monoclinic Zr8N7 in C2/m
functional: r2SCAN
second-largest principal plasma energy ħω_p as a fraction of the largest: 0.96
α_sol (flat surface): 29 %
daylight transmittance at a film thickness of 200 nm: 0.00 %
localized surface plasmon resonance quality factor −ε_1/ε_2 at 555 nm: 1.14
power reflection coefficient at 555 nm: 71 %
polarised reflectance contrast ΔR at 555 nm: 2 points

orthorhombic AgGaAl4 in Cmcm
functional: r2SCAN
second-largest principal plasma energy ħω_p as a fraction of the largest: 0.86
α_sol (flat surface): 13 %
daylight transmittance at a film thickness of 10 nm: 8 %
localized surface plasmon resonance quality factor −ε_1/ε_2 at 633 nm: 1.69
power reflection coefficient at 633 nm: 88 %
polarised reflectance contrast ΔR at 633 nm: 2 points

orthorhombic NiPd2ZnAl2 in Pmc2_1
functional: r2SCAN
second-largest principal plasma energy ħω_p as a fraction of the largest: 0.91
α_sol (flat surface): 32 %
daylight transmittance at a film thickness of 10 nm: 48 %
localized surface plasmon resonance quality factor −ε_1/ε_2 at 800 nm: 2.09
power reflection coefficient at 800 nm: 82 %
polarised reflectance contrast ΔR at 800 nm: 7 points

Ta2WRu in Fm-3m
functional: r2SCAN
second-largest principal plasma energy ħω_p as a fraction of the largest: 1
α_sol (flat surface): 38 %
daylight transmittance at a film thickness of 10 nm: 10 %
localized surface plasmon resonance quality factor −ε_1/ε_2 at 633 nm: 0.00
power reflection coefficient at 633 nm: 66 %
polarised reflectance contrast ΔR at 633 nm: 0 points

rock-salt YTe in Fm-3m
functional: r2SCAN
second-largest principal plasma energy ħω_p as a fraction of the largest: 1
α_sol (flat surface): 42 %
daylight transmittance at a film thickness of 200 nm: 1 %
localized surface plasmon resonance quality factor −ε_1/ε_2 at 555 nm: 0.27
power reflection coefficient at 555 nm: 29 %
polarised reflectance contrast ΔR at 555 nm: 0 points

cubic Ta3SiN4 in Pm-3m
functional: r2SCAN
second-largest principal plasma energy ħω_p as a fraction of the largest: 1
α_sol (flat surface): 22 %
daylight transmittance at a film thickness of 10 nm: 24 %
localized surface plasmon resonance quality factor −ε_1/ε_2 at 633 nm: 0.93
power reflection coefficient at 633 nm: 73 %
polarised reflectance contrast ΔR at 633 nm: 0 points

orthorhombic Ba2Au3Zn in Fmmm
functional: r2SCAN
second-largest principal plasma energy ħω_p as a fraction of the largest: 0.96
α_sol (flat surface): 45 %
daylight transmittance at a film thickness of 200 nm: 0.00 %
localized surface plasmon resonance quality factor −ε_1/ε_2 at 555 nm: 0.52
power reflection coefficient at 555 nm: 53 %
polarised reflectance contrast ΔR at 555 nm: 33 points

trigonal Zr2NTe2 in P-3m1
functional: r2SCAN
second-largest principal plasma energy ħω_p as a fraction of the largest: 1
α_sol (flat surface): 50 %
daylight transmittance at a film thickness of 10 nm: 42 %
localized surface plasmon resonance quality factor −ε_1/ε_2 at 633 nm: 0.00
power reflection coefficient at 633 nm: 47 %
polarised reflectance contrast ΔR at 633 nm: 17 points

rhombohedral Th2SCl2 in R-3m
functional: r²SCAN+rVV10
second-largest principal plasma energy ħω_p as a fraction of the largest: 1
α_sol (flat surface): 48 %
daylight transmittance at a film thickness of 10 nm: 54 %
localized surface plasmon resonance quality factor −ε_1/ε_2 at 633 nm: 0.02
power reflection coefficient at 633 nm: 49 %
polarised reflectance contrast ΔR at 633 nm: 4 points

tetragonal Y15Bi4Mg5AsSe15 in P4/mmm
functional: r²SCAN+rVV10
second-largest principal plasma energy ħω_p as a fraction of the largest: 1
α_sol (flat surface): 57 %
daylight transmittance at a film thickness of 200 nm: 9 %
localized surface plasmon resonance quality factor −ε_1/ε_2 at 555 nm: 0.00
power reflection coefficient at 555 nm: 10 %
polarised reflectance contrast ΔR at 555 nm: 0 points

tetragonal MgCu5Cd4 in P4/mmm
functional: r2SCAN
second-largest principal plasma energy ħω_p as a fraction of the largest: 1
α_sol (flat surface): 20 %
daylight transmittance at a film thickness of 10 nm: 41 %
localized surface plasmon resonance quality factor −ε_1/ε_2 at 633 nm: 2.18
power reflection coefficient at 633 nm: 77 %
polarised reflectance contrast ΔR at 633 nm: 0 points

CrB-type niobium monoboride
functional: r2SCAN
second-largest principal plasma energy ħω_p as a fraction of the largest: 0.98
α_sol (flat surface): 43 %
daylight transmittance at a film thickness of 200 nm: 0.00 %
localized surface plasmon resonance quality factor −ε_1/ε_2 at 555 nm: 0.00
power reflection coefficient at 555 nm: 51 %
polarised reflectance contrast ΔR at 555 nm: 3 points